Computed values

* InIrO₄ (space group I4₁md), 193Ir Mössbauer spectrum: r²SCAN quadrupolar splitting for Ir 5.27 mm/s, EFG tensor eigenvalue V_zz for Ir 33.9 ×10²¹ V/m², asymmetry parameter of the electric field gradient at Ir 0.24